Simulation summary

breaking of the Si–F bond in Si(OH)₃-F by aqueous OH⁻, cluster-continuum, 1 added explicit waters, etchant at 1 M, addition–elimination via an adduct; LC-ωPBE-D3(BJ)/SMD//B3LYP-D4 (remark: this method missed its lab check; the change with temperature is unreliable; with so few waters the barrier may be far off); base-10 logarithm of the per-bond Eyring rate in s⁻¹ at 80 °C and an etchant concentration of 1 mol L⁻¹ 5.7
aqueous AlCl₂(H₂O)-AsH₂ + HCl reaction (Al–As cleavage, AlAs cluster model), 1 M pre-complexed etchant, +3 explicit H2O, new metal-ligand bond forms first; ωB97M-V/C-PCM//B3LYP-D4 (remark: this method missed its lab check; the change with temperature is unreliable; the metal has fewer neighbors than in many solids, so may react far more easily than its film; the metal may hold too few waters; ωB97M-V's barriers on metals are below measured ones); log10 of the reaction rate per bond in 1/s from the Eyring equation at 80 °C with the preassociated etchant complex at 1 M 6.0